HfC [Fm-3m], Co migration by the interstitial mechanism | r2SCAN (remark: not checked against measurements) | migration barrier (in all three dimensions): 0.99 eV | solution energy at the highest saddle (against bulk Co): 6.80 eV
gold (Au) [Fm-3m, no. 225], vacancy-mediated Al diffusion, on Au's site, paired with a vacancy of Au | r2SCAN (remark: not checked against measurements) | migration barrier (in all three dimensions): 0.33 eV | top of the highest hop in which the guest moves (above the lowest guest-vacancy pair): 0.33 eV | solute-vacancy binding energy (positive if they attract): 0.06 eV
osmium (Os) [P63/mmc, no. 194], vacancy-mediated Ag diffusion, on Os's site, paired with a vacancy of Os | r2SCAN (remark: not checked against measurements) | migration barrier (within the (001) plane): 3.16 eV | upper bound on the migration barrier (in all three dimensions): 3.34 eV | top of the highest hop in which the guest moves (above the lowest guest-vacancy pair): 1.54 eV | solute-vacancy binding energy (positive if they attract): 0.56 eV
RuSi [Pm-3m], Fe migration by the interstitial mechanism | optB86b-vdW on r2SCAN geometries (remark: not checked against measurements) | migration barrier (in all three dimensions): 0.23 eV | solution energy at the highest saddle (against bulk Fe): 5.62 eV
diffusion of the pair of substitutional Nb and a vacancy on Al sites in bulk L12 Al3Sc | RPBE (remark: not checked against measurements) | migration barrier: 1.34 eV
diffusion of the Mo vacancy along the (112)[1-10] symmetric tilt grain boundary in C11b MoSi2 | r2SCAN (remark: not checked against measurements) | migration barrier (along [1-10]): 3.59 eV | migration barrier (along [11-1]): 4.04 eV | migration barrier in the easiest direction minus the bulk's: -2.31 eV | migration barrier in the easiest direction minus the bulk's, plus the segregation energy: -3.22 eV
tantalum diboride (TaB2) [P6/mmm, no. 191], vacancy-mediated Re diffusion, on Ta's site, paired with a vacancy of Ta | r2SCAN (remark: not checked against measurements; the ideal crystal is unstable in this method; activation energies built on it missed their lab check) | migration barrier (within the (001) plane): 4.94 eV | upper bound on the migration barrier (in all three dimensions): 7.67 eV | top of the highest hop in which the guest moves (above the lowest guest-vacancy pair): 3.86 eV
diffusion of the pair of substitutional Cu and a vacancy on Ni sites along the Σ5 (210)[001] symmetric tilt grain boundary in CsCl-type NiAl | RPBE (remark: not checked against measurements; a lower path may exist) | migration barrier (along [001]): 1.67 eV | migration barrier (along [1-20]): 1.96 eV | migration barrier in the easiest direction minus the bulk's: -0.74 eV | migration barrier in the easiest direction minus the bulk's, plus the segregation energy: -1.07 eV
Mo3Al [Pm-3n, no. 223], vacancy-mediated Pd diffusion, on Mo's site, paired with a vacancy of Mo | optB86b-vdW on r2SCAN geometries (remark: not checked against measurements; an upper bound; activation energies built on it missed their lab check) | migration barrier (along [010]): 3.30 eV | upper bound on the migration barrier (in all three dimensions): 3.71 eV | top of the highest hop in which the guest moves (above the lowest guest-vacancy pair): 2.44 eV
dipalladium silicide (Pd2Si) [P-62m, no. 189], Ta hopping between interstitial positions | PBEsol on r2SCAN geometries (remark: not checked against measurements) | migration barrier (along [001]): 2.59 eV | upper bound on the migration barrier (in all three dimensions): 3.59 eV | solution energy at the highest saddle (against bulk Ta): 4.10 eV
titanium(III) nitride (TiN) [Fm-3m, no. 225], In hopping between interstitial positions | PBEsol on r2SCAN geometries (remark: not checked against measurements) | migration barrier (in all three dimensions): 1.43 eV | solution energy at the highest saddle (against bulk In): 16.01 eV | energy of the true interstitial above the lowest form, where it takes a host atom's site: 1.01 eV | migration barrier as a true interstitial, never resting on a host atom's site: 0.42 eV
nickel disilicide (NiSi2) [Fm-3m, no. 225], vacancy-mediated Sb diffusion, on Si's site, paired with a vacancy of Si | RPBE on r2SCAN geometries (remark: not checked against measurements; an upper bound; activation energies built on it missed their lab check) | migration barrier (in all three dimensions): 1.37 eV | top of the highest hop in which the guest moves (above the lowest guest-vacancy pair): 0.92 eV
molybdenum monophosphide (MoP) [P-6m2, no. 187], vacancy-mediated Ni diffusion, on P's site, paired with a vacancy of P | RPBE on r2SCAN geometries (remark: not checked against measurements; an upper bound; activation energies built on it missed their lab check) | migration barrier (within the (001) plane): 1.71 eV | upper bound on the migration barrier (in all three dimensions): 3.25 eV | top of the highest hop in which the guest moves (above the lowest guest-vacancy pair): 0.82 eV
hafnium metal (Hf) [P63/mmc, no. 194], vacancy-mediated Au diffusion, on Hf's site, paired with a vacancy of Hf | PBEsol on r2SCAN geometries (remark: not checked against measurements) | migration barrier (within the (001) plane): 0.83 eV | upper bound on the migration barrier (in all three dimensions): 1.02 eV | top of the highest hop in which the guest moves (above the lowest guest-vacancy pair): 0.83 eV | solute-vacancy binding energy (positive if they attract): 0.10 eV
niobium subnitride (Nb2N) [P-31m, no. 162], vacancy-mediated Ga diffusion, on Nb's site, paired with a vacancy of Nb | PBEsol on r2SCAN geometries (remark: not checked against measurements; activation energies built on it missed their lab check) | migration barrier (within the (001) plane): 3.17 eV | upper bound on the migration barrier (in all three dimensions): 3.50 eV | top of the highest hop in which the guest moves (above the lowest guest-vacancy pair): 0.46 eV
Ti [P63/mmc], K migration by the vacancy mechanism, on Ti's site, paired with a vacancy of Ti | RPBE on r2SCAN geometries (remark: not checked against measurements; a structure wasn't relaxed in its final electronic state) | migration barrier (in all three dimensions): 1.27 eV | top of the highest hop in which the guest moves (above the lowest guest-vacancy pair): 1.29 eV | solute-vacancy binding energy (positive if they attract): 1.12 eV
zirconium disilicide (ZrSi2) [Cmcm, no. 63], vanadium hopping between interstitial positions, axes c < a < b | r2SCAN (remark: not checked against measurements) | migration barrier (within the (010) plane): 3.05 eV | upper bound on the migration barrier (in all three dimensions): 5.74 eV | solution energy at the highest saddle (against bulk V): 3.82 eV
trinickel silicide (Ni3Si) [Pm-3m, no. 221], vacancy-mediated Pd diffusion, on Ni's site, paired with a vacancy of Ni | r2SCAN (remark: not checked against measurements; an upper bound; activation energies built on it missed their lab check) | migration barrier (in all three dimensions): 1.23 eV | top of the highest hop in which the guest moves (above the lowest guest-vacancy pair): 0.90 eV
θ-aluminum(III) oxide, Br hopping between interstitial positions, path: the lowest for long-range travel along one line, charge +1 | HSE06 (remark: not checked against measurements) | migration barrier: 0.36 eV | migration volume (positive if pressure raises the barrier): 1.8 Å³ | slope of the migration barrier with tensile biaxial strain in the (001) plane: -182 meV/% | slope of the migration barrier with tensile strain under uniaxial stress along [100]: -51 meV/%
Ta4N3 [I4/mmm, no. 139], Mn hopping between interstitial positions, vacancy-ordered rock-salt structure | RPBE on r2SCAN geometries (remark: not checked against measurements; a lower path may be missing) | migration barrier (in all three dimensions): 2.22 eV | solution energy at the highest saddle (against bulk Mn): 6.82 eV
diffusion of the interstitial O along the coincidence interface of tetragonal MoSi2(110) with Ti(0001), matched at 4:9 surface cells, rotated by 0.1°, Ti strained by 2.8% and 2.5% | RPBE (remark: the same calculation in r2SCAN missed its lab check; an idealized interface; the defect probably lies lower away from the interface) | migration barrier (along [-111]): 1.57 eV | migration barrier (in the plane, perpendicular to [-111]): 1.57 eV | migration barrier in the easiest direction minus the bulk's: 0.76 eV | migration barrier in the easiest direction minus the bulk's, plus the segregation energy: -4.54 eV
iridium monosilicide (IrSi) [Pnma, no. 62], Cd hopping between interstitial positions, axes b < a < c | RPBE on r2SCAN geometries (remark: not checked against measurements) | migration barrier (along [010]): 1.60 eV | migration barrier (in all three dimensions): 2.02 eV | solution energy at the highest saddle (against bulk Cd): 4.96 eV
diffusion of the pair of substitutional Zn and a vacancy on Al sites in bulk CsCl-type IrAl | RPBE (remark: not checked against measurements) | migration barrier: 2.28 eV
Ta2AlC [P63/mmc, no. 194], vacancy-mediated Au diffusion, on Al's site, paired with a vacancy of Al | RPBE on r2SCAN geometries (remark: not checked against measurements; activation energies built on it missed their lab check) | migration barrier (within the (001) plane): 0.61 eV | top of the highest hop in which the guest moves (above the lowest guest-vacancy pair): 0.44 eV